DFT results

[PBEsol] NaLuPd₆O₈ in Pm-3: average linear CTE at 300 K from full quasi-harmonic PBEsol calculations = 7.6 ppm/K, fraction of the positive thermal expansion canceled by negative-Grüneisen modes at 300 K (PBEsol) = 0.0 %
[PBEsol] BaSi₈ in R-3m: average linear CTE at 300 K from full quasi-harmonic PBEsol calculations = 4.1 ppm/K, fraction of the positive thermal expansion canceled by negative-Grüneisen modes at 300 K (PBEsol) = 18 %
[PBEsol] PaRhPb in F-43m: average linear CTE at 300 K from full quasi-harmonic PBEsol calculations = 11.0 ppm/K, fraction of the positive thermal expansion canceled by negative-Grüneisen modes at 300 K (PBEsol) = 0.0 %
[PBEsol] Li6AuZn in Pm-3: average linear CTE at 300 K from full quasi-harmonic PBEsol calculations = 43.6 ppm/K, fraction of the positive thermal expansion canceled by negative-Grüneisen modes at 300 K (PBEsol) = 1 %
[PBEsol, fully quasi-harmonic] AgZn7 in Fm-3m: average linear CTE at 300 K from full quasi-harmonic PBEsol calculations = 34.3 ppm/K
[PBEsol] MgCu4P2 in P42/mnm: average linear CTE at 300 K from full quasi-harmonic PBEsol calculations = 19.1 ppm/K, fraction of the positive thermal expansion canceled by negative-Grüneisen modes at 300 K (PBEsol) = 1 %, PBEsol Bα² (bulk modulus B at 0 K, mean linear CTE α at 300 K) = 34.1 J/(m³ K²)
[PBEsol, fully quasi-harmonic] rocksalt ZrC: average linear CTE at 300 K from full quasi-harmonic PBEsol calculations = 5.7 ppm/K; vs measured: linear thermal expansion coefficient 6.6 10⁻⁶/K (polycrystal, 298 to 1273 K)
[PBEsol] MgPd₆BBi in P4₂/mmc: average linear CTE at 300 K from full quasi-harmonic PBEsol calculations = 12.8 ppm/K, fraction of the positive thermal expansion canceled by negative-Grüneisen modes at 300 K (PBEsol) = 0.0 %